DFT results

r²SCAN+rVV10 predicts that the band of the rock of CH3 bonded to Hf (mixed with the motion of the slab's own bonds; 3 modes per cell) at the reacting site after the step O-H* + Hf(MeCp)2Me(OMe) → O-Hf(MeCp)Me(OMe)* + MeCpH on (101) surface of α-cristobalite SiO2 with 4.9 Q³ silanols/nm² (cell area 1.6 nm²) (remark: such values missed their lab check in r2SCAN+rVV10; the product may have lower forms; less sure, as it couples to atoms that were held) has a lower end of the band's harmonic frequency range of 529 cm⁻¹, an upper end of the band's harmonic frequency range of 579 cm⁻¹, a harmonic vibrational wavenumber for light polarised along the surface normal of 558 cm⁻¹ and an ω_harm (E ∥ surface) of 543 cm⁻¹.